Ba4AlAs4 (P42/nmc) by r2SCAN+rVV10 => plasma frequency 1.68 eV, rms Fermi velocity 1.95 ×10⁵ m/s, resistivity times mean free path 35.4 ×10⁻¹⁶ Ω m², lowest plasma frequency 1.64 eV, highest plasma frequency 1.70 eV, resistivity times mean free path along best axis 35.0 ×10⁻¹⁶ Ω m²
Ti2Ir (I4/mmm) by DFT-r2SCAN => plasma frequency 4.00 eV, rms Fermi velocity 4.92 ×10⁵ m/s, resistivity times mean free path 15.2 ×10⁻¹⁶ Ω m², lowest plasma frequency 3.21 eV, highest plasma frequency 4.34 eV, resistivity times mean free path along best axis 13.0 ×10⁻¹⁶ Ω m²
SrLa2Co (R3m) by DFT-r2SCAN => plasma frequency 2.68 eV, rms Fermi velocity 3.76 ×10⁵ m/s, resistivity times mean free path 26.9 ×10⁻¹⁶ Ω m², lowest plasma frequency 2.65 eV, highest plasma frequency 2.70 eV, resistivity times mean free path along best axis 26.0 ×10⁻¹⁶ Ω m²
Sc5MgRh6 (Immm) by DFT-r2SCAN => plasma frequency 4.34 eV, rms Fermi velocity 6.75 ×10⁵ m/s, resistivity times mean free path 18.9 ×10⁻¹⁶ Ω m², lowest plasma frequency 4.06 eV, highest plasma frequency 4.72 eV, resistivity times mean free path along best axis 17.0 ×10⁻¹⁶ Ω m²
CuInCrS4 (Imma) by DFT-r2SCAN => plasma frequency 1.79 eV, rms Fermi velocity 2.32 ×10⁵ m/s, resistivity times mean free path 37.6 ×10⁻¹⁶ Ω m², lowest plasma frequency 1.64 eV, highest plasma frequency 1.91 eV, resistivity times mean free path along best axis 34.0 ×10⁻¹⁶ Ω m²
Ag3Mg4F12 (Im-3) by DFT-r2SCAN => plasma frequency 0.20 eV, rms Fermi velocity 0.12 ×10⁵ m/s, resistivity times mean free path 167 ×10⁻¹⁶ Ω m², spin polarisation of current -100 %
CrB-type ThRu by DFT-r2SCAN => plasma frequency 4.22 eV, rms Fermi velocity 5.12 ×10⁵ m/s, resistivity times mean free path 15.3 ×10⁻¹⁶ Ω m², lowest plasma frequency 2.61 eV, highest plasma frequency 4.89 eV, resistivity times mean free path along best axis 11.1 ×10⁻¹⁶ Ω m²
La3Pt4Sn4 (Immm) by DFT-r2SCAN => plasma frequency 3.10 eV, rms Fermi velocity 3.78 ×10⁵ m/s, resistivity times mean free path 22.1 ×10⁻¹⁶ Ω m², lowest plasma frequency 2.52 eV, highest plasma frequency 3.65 eV, resistivity times mean free path along best axis 15.6 ×10⁻¹⁶ Ω m²
Ba2Cu6P3 (P-62m) by DFT-r2SCAN => plasma frequency 2.40 eV, rms Fermi velocity 5.94 ×10⁵ m/s, resistivity times mean free path 51.7 ×10⁻¹⁶ Ω m², lowest plasma frequency 1.16 eV, highest plasma frequency 3.82 eV, resistivity times mean free path along best axis 21.2 ×10⁻¹⁶ Ω m²
Sc3Ni2Ir (P-3m1) by DFT-r2SCAN => plasma frequency 4.48 eV, rms Fermi velocity 4.68 ×10⁵ m/s, resistivity times mean free path 12.2 ×10⁻¹⁶ Ω m², lowest plasma frequency 4.41 eV, highest plasma frequency 4.51 eV, resistivity times mean free path along best axis 12.0 ×10⁻¹⁶ Ω m²
Mg2ZnAl (Amm2) by DFT-r2SCAN => plasma frequency 7.50 eV, rms Fermi velocity 10.9 ×10⁵ m/s, resistivity times mean free path 10.2 ×10⁻¹⁶ Ω m², lowest plasma frequency 6.45 eV, highest plasma frequency 8.74 eV, resistivity times mean free path along best axis 8.01 ×10⁻¹⁶ Ω m²
MgHf2Zr (P4mm) by DFT-r2SCAN => plasma frequency 3.73 eV, rms Fermi velocity 3.50 ×10⁵ m/s, resistivity times mean free path 13.6 ×10⁻¹⁶ Ω m², lowest plasma frequency 3.36 eV, highest plasma frequency 3.91 eV, resistivity times mean free path along best axis 11.9 ×10⁻¹⁶ Ω m²
BaPt3Au2 (P6/mmm) by DFT-r2SCAN => plasma frequency 3.89 eV, rms Fermi velocity 4.39 ×10⁵ m/s, resistivity times mean free path 17.6 ×10⁻¹⁶ Ω m², lowest plasma frequency 3.51 eV, highest plasma frequency 4.56 eV, resistivity times mean free path along best axis 13.8 ×10⁻¹⁶ Ω m²
Ba3Te2Br (C2/m) by r2SCAN+rVV10 => plasma frequency 3.06 eV, rms Fermi velocity 6.53 ×10⁵ m/s, resistivity times mean free path 35.0 ×10⁻¹⁶ Ω m², lowest plasma frequency 2.90 eV, highest plasma frequency 3.14 eV, resistivity times mean free path along best axis 33.6 ×10⁻¹⁶ Ω m²
La3IrIn5 (P-62m) by DFT-r2SCAN => plasma frequency 2.48 eV, rms Fermi velocity 3.76 ×10⁵ m/s, resistivity times mean free path 31.9 ×10⁻¹⁶ Ω m², lowest plasma frequency 1.86 eV, highest plasma frequency 2.73 eV, resistivity times mean free path along best axis 26.2 ×10⁻¹⁶ Ω m²
YScPdPt (F-43m) by DFT-r2SCAN => plasma frequency 5.97 eV, rms Fermi velocity 6.75 ×10⁵ m/s, resistivity times mean free path 9.55 ×10⁻¹⁶ Ω m²